Simulation summary

Q: What does BEEF-vdW give for Al₃CuLiNiY₃ (P-62c)?
A: The density of states within about 0.4 eV of the Fermi energy is 0.794 states/eV per atom.

Task: estimate the GAM result for tetragonal Nb₅Ge₃ (+1% biaxial strain parallel to (100)).
Answer: density of states within about 0.4 eV of the Fermi energy 0.464 states/eV per atom

Task: estimate the DFT (PBEsol) result for Al₄CuPtCaSr (C2) (ordered, space group C2).
Answer: density of states within about 0.4 eV of the Fermi energy 0.424 states/eV per atom and configurational energy (Amm2 ordering taken as zero) 3.061 meV per atom

Q: What does DFT (PBEsol) give for Co9Cu5 (Amm2) (+3.6% biaxial strain in the (001) plane, other dimensions held)?
A: The density of states within about 0.4 eV of the Fermi energy is 1.038 states/eV per atom, the spin polarisation of the electronic states near the Fermi level is -65.83 %, the maximum spin magnetic moment on a single atom is 1.643 μ_B and the average in-plane normal stress (+ tensile, − compressive) is 14.41 GPa.

Task: estimate the hybrid DFT (HSE06) result for TiHf₃O₂ (C2/m) (at the lattice parameters of Hf₃ZrO₂).
Answer: density of states within about 0.4 eV of the Fermi energy 0.278 states/eV per atom

Task: estimate the DFT (r2SCAN) result for Pd₂As (Cmc2₁) (-3.6% biaxial strain parallel to (001)).
Answer: density of states within about 0.4 eV of the Fermi energy 0.358 states/eV per atom, E(ε) − E(0) 16.99 meV per atom and average in-plane normal stress (+ tensile, − compressive) -4.713 GPa

Task: estimate the hybrid DFT (HSE06) result for In₄Co₃FeTi₈ (P1) (under 12 GPa pressure).
Answer: density of states within about 0.4 eV of the Fermi energy 0.477 states/eV per atom

Task: estimate the DFT (r2SCAN) result for MoW₅Ta₆ (Immm).
Answer: density of states within about 0.4 eV of the Fermi energy 0.741 states/eV per atom

Q: What does vdW-DF3-opt2 give for Nb₃Ta₈ (C2/m) (under 4.5 GPa pressure)?
A: The density of states within about 0.4 eV of the Fermi energy is 1.344 states/eV per atom.

Task: estimate the hybrid DFT (HSE06) result for ZrNbFe2P2 (Pmn21) (remark: doubtful: the average over energy may be far from the value at the Fermi level itself, and can even change the other way).
Answer: density of states within about 0.4 eV of the Fermi energy 0.380 states/eV per atom

Task: estimate the MS-B86bl result for Ti₂TaPb₃O₉ (P-3m1).
Answer: density of states within about 0.4 eV of the Fermi energy 0.258 states/eV per atom

Q: What does TM give for Co₁₀TaNb (P312) (under 1.5 GPa pressure)?
A: The density of states within about 0.4 eV of the Fermi energy is 1.185 states/eV per atom, the spin polarisation of the electronic states near the Fermi level is -46.68 % and the maximum spin magnetic moment on a single atom is 1.349 μ_B.

Task: estimate the GFN1-xTB (tight binding) result for Ti3Se5 (C2/c).
Answer: density of states within about 0.4 eV of the Fermi energy 2.379 states/eV per atom

Task: estimate the HSE06+D3(BJ) result for LuSe₅ (Cmcm) (at the lattice parameters of ScSe₅).
Answer: density of states within about 0.4 eV of the Fermi energy 0.225 states/eV per atom

Q: What does DFT (LDA) give for CoPdB2 (P21/c)?
A: The density of states within about 0.4 eV of the Fermi energy is 0.470 states/eV per atom.

Task: estimate the DFT (r2SCAN) result for In₄Cu₄AgNi₃ (P3m1).
Answer: density of states within about 0.4 eV of the Fermi energy 0.431 states/eV per atom

Q: What does N12 give for CrAuTe₂ (Cm) (remark: not the ground state)?
A: The density of states within about 0.4 eV of the Fermi energy is 0.399 states/eV per atom and the maximum spin magnetic moment on a single atom is 2.887 μ_B.

Q: What does hybrid DFT (HSE06) give for AlPt₁₂Si₃ (P4/mmm)?
A: The density of states within about 0.4 eV of the Fermi energy is 0.295 states/eV per atom.

Q: What does rev-vdW-DF2 give for V₃Se₄Te₂ (P3m1) (spin-polarized, FM)?
A: The density of states within about 0.4 eV of the Fermi energy is 0.600 states/eV per atom, the spin polarisation of the electronic states near the Fermi level is -21.81 % and the maximum spin magnetic moment on a single atom is 0.897 μ_B.

Task: estimate the rev-vdW-DF2 result for ZrV₃S₈ (R-3m) (at the lattice parameters of Hf₃ZrS₈).
Answer: density of states within about 0.4 eV of the Fermi energy 0.798 states/eV per atom, spin polarisation of the electronic states near the Fermi level 86.10 % and maximum spin magnetic moment on a single atom 1.158 μ_B

Task: estimate the hybrid DFT (HSE06) result for YSiGe (P-6m2) (P-6m2 atomic arrangement with 33% mixed pairs) (remark: doubtful).
Answer: density of states within about 0.4 eV of the Fermi energy 0.466 states/eV per atom

Task: estimate the DFT (PBEsol) result for Ga₈Si₃GeO₄ (C2) (+3% biaxial strain parallel to (100)).
Answer: density of states within about 0.4 eV of the Fermi energy 0.103 states/eV per atom, E(ε) − E(0) 13.71 meV per atom and average in-plane normal stress (+ tensile, − compressive) 4.150 GPa

Q: What does hybrid DFT (HSE06) give for IrIn2 (Fddd) (+1.5% biaxial strain in the (001) plane)?
A: The density of states within about 0.4 eV of the Fermi energy is 0.420 states/eV per atom, the E(ε) − E(0) is 6.298 meV per atom and the average in-plane normal stress (+ tensile, − compressive) is 3.364 GPa.

Q: What does DFT (r2SCAN) give for V2PdAuS4 (P-31m)?
A: The density of states within about 0.4 eV of the Fermi energy is 0.465 states/eV per atom and the configurational energy (P-3m1 ordering taken as zero) is 4.982 meV per atom.

Task: estimate the DFT (r2SCAN) result for Ga2Al6N4Sb3As (Cm) (+4.5% uniaxial strain along [010], other dimensions held).
Answer: density of states within about 0.4 eV of the Fermi energy 0.152 states/eV per atom and tension-positive uniaxial stress 4.536 GPa

Q: What does DFT (PBEsol) give for Tl₂IrAsO₈ (Cmmm)?
A: The density of states within about 0.4 eV of the Fermi energy is 0.275 states/eV per atom, the spin polarisation of the electronic states near the Fermi level is 25.99 % and the maximum spin magnetic moment on a single atom is 0.669 μ_B.

Task: estimate the DFT (PBEsol) result for Sn₂PdBa (Pnma).
Answer: density of states within about 0.4 eV of the Fermi energy 0.435 states/eV per atom and ΔE relative to Cmcm 99.30 meV per atom

Task: estimate the DFT (PBEsol) result for W₅NbTa₂ (Cmmm).
Answer: density of states within about 0.4 eV of the Fermi energy 0.519 states/eV per atom, Hill-averaged shear modulus GH 116.6 GPa, E_VRH 306.8 GPa, highest zone-center phonon frequency of the computed cell 268.5 1/cm, configurational energy (I4/mmm ordering taken as zero) 6.156 meV per atom and isotropic Poisson ratio (VRH) 0.315

Task: estimate the BEEF-vdW result for Ir₂RbCs₃Cl₂Br₁₀ (Pmm2) (under 4 GPa pressure).
Answer: density of states within about 0.4 eV of the Fermi energy 0.619 states/eV per atom

Task: estimate the DFT (PBEsol) result for Mg2Pb3SnS6 (P3m1).
Answer: density of states within about 0.4 eV of the Fermi energy 0.052 states/eV per atom

Q: What does DFT (r2SCAN) give for Sb₂AsTe (C2/m)?
A: The density of states within about 0.4 eV of the Fermi energy is 0.548 states/eV per atom, the Hill-averaged shear modulus GH is 14.46 GPa, the E_VRH is 40.26 GPa, the highest zone-center phonon frequency of the computed cell is 146.0 1/cm, the configurational energy (R-3m ordering taken as zero) is 29.93 meV per atom and the isotropic Poisson ratio (VRH) is 0.392.

Task: estimate the DFT (r2SCAN) result for In₆NiCo₅ (Cmmm).
Answer: density of states within about 0.4 eV of the Fermi energy 0.601 states/eV per atom, spin polarisation of the electronic states near the Fermi level -37.83 % and maximum spin magnetic moment on a single atom 1.187 μ_B